diamond cubic Si (space group Fd-3m), S on Si's site next to Te on Si's site, charge +1, spin 1/2, about Cs symmetry, nucleus: Si with 4 Si at 2.35 to 2.37 Å, 3.75 Å from the atom with the most spin, mean of 2 alike / DD-PBE0 on HSE06 geometries (remark: probably depends on the cell's size; sensitive to the k-mesh; the isotropic part lacks core polarization) / isotropic ²⁹Si hyperfine coupling a: -16.6 MHz / axial ²⁹Si hyperfine coupling b (A∥ = a + 2b): -0.77 MHz